First-principles data

When a single Pt adatom on bare GaN(10-10) is calculated with transition-state theory on r2SCAN+rVV10 (remark: this method missed its lab check on barriers), the hopping rate per path in the second easiest direction at 25 °C is 2.2e-13 s⁻¹, the hopping rate per path in the second easiest direction at 100 °C is 2.4e-08 s⁻¹, the hopping rate per path in the second easiest direction at 250 °C is 0.013 s⁻¹ and the hopping rate per path in the second easiest direction at 400 °C is 19 s⁻¹.

When In_Al in zinc-blende AlP (at the chemical-potential limit giving the lowest formation energy, Δμ(In) = -0.76 eV, Δμ(Al) = -1.49 eV (elemental references)) is calculated with r2SCAN with HSE06 band edges (remark: not checked against measurements), the defect formation energy at the valence band maximum (q = 0) is 0.12 eV and the defect formation energy with EF halfway between the VBM and CBM is 0.12 eV.

When the gas-phase dissociation AlMe(O2CH) → Al(O2CH) + CH3 is calculated with r2SCAN-D4//ωB97X-D3(BJ) (remark: not checked against measurements), the ΔE_diss(0 K) is 2.01 eV.

We ran r2SCAN meta-GGA on Si on Hf's site next to interstitial N in monoclinic HfO2 (space group P21/c) (charge +1, C1 symmetry, local vibrational mode: the highest of 4) (remark: its lab check passed, but had no case like this) and found that its harmonic wavenumber ν̃ is 1015 cm⁻¹, its harmonic LVM frequency (defect nitrogen as ¹⁵N instead of ¹⁴N) is 997 cm⁻¹, its harmonic frequency with the defect's ²⁸Si replaced by ³⁰Si is 1014 cm⁻¹ and its ¹⁸O-labelled mode wavenumber in the harmonic approximation (label replacing one ¹⁶O at 1.42 Å from the N of the defect) is 999 cm⁻¹.

When co-substituted Sc_Ga–O_N pair at the 180° (10-10) DW in wurtzite-phase GaN (zigzag inversion domain wall IDB*, charge +1, defect on sites (0.333, 0.667, 0) and (0.333, 0.667, -0.5) of the non-polar prototype cell, one defect in every 99 Å² of wall plane, wall held planar throughout its motion) is calculated with r2SCAN on r2SCAN+rVV10 geometries (remark: not checked against measurements), the activation energy for motion of an equal area of pristine domain wall is 3.418 eV.

When the electron-attachment-induced cleavage of vapor-phase CoOI2 into neutral CoI2 and the atomic oxygen anion is calculated with B2GP-PLYP-D3(BJ)//ωB97X-D3(BJ) (remark: not checked against measurements; a ground state's spin is unsure), the Eth (thermochemical, 0 K) is 0.76 eV.

We ran RPBE//rev-vdW-DF2 on *Al(C2H5)I → *AlI + *C2H5 on the Al-terminated (110) facet of Al3Ta (remark: the saddle has no imaginary mode on a rigid slab) and found that its activation barrier relative to the adsorbed reactant is 0.76 eV.

When an O atom (neighbours Ga at 1.86 Å (which has 4 O), Zn at 1.94 Å (4 O), In at 2.21 Å (5 O); 2.61 Å from the defect) at an O vacancy (charge +2; the missing O was bonded to 2 In and 2 Zn; nearest metals Zn at 2.4 Å, In at 2.4 Å, In at 2.4 Å, Zn at 2.9 Å and Zn at 3.4 Å) in amorphous In-Ga-Zn-O (In:Ga:Zn = 1:1:4) is calculated with r2SCAN with a full core hole (remark: such values missed their lab check; a learned potential made the glass), the shift in the O K-edge absorption threshold with respect to the same atom without the defect is -0.32 eV and the defect-induced shift of the same atom's O K-edge absorption centroid is -0.21 eV.